| Compound | Space group | Case | Method | Result |
|---|---|---|---|---|
| wurtzite GaN | P63mc | Zn on Ga's site next to Zn on Ga's site, charge -1, spin 1/2, about Cs symmetry, nucleus: Ga with 4 N at 1.92 to 1.95 Å, 1.92 Å from the atom with the most spin | DD-PBE0 on HSE06 geometries | nuclear quadrupole coupling constant (NQCC) of gallium-69 -6.07 MHz; site spin magnetisation (Voronoi-cell integration) -0.004 electrons |
| beta-Ga2O3 | C2/m | In on Ga's site next to a vacancy of Ga, charge -2, spin 1/2, on the Ga site with 4 O at a mean 1.84 Å and the Ga site with 6 O at a mean 2.00 Å, about Cs symmetry, nucleus: Ga with 4 O at 1.83 to 1.87 Å, 3.23 Å from the atom with the most spin, mean of 2 alike | HSE06 hybrid DFT | nuclear quadrupole coupling constant (NQCC) of gallium-69 15.2 MHz; η 0.34; site spin magnetisation (Voronoi-cell integration) -0.001 electrons |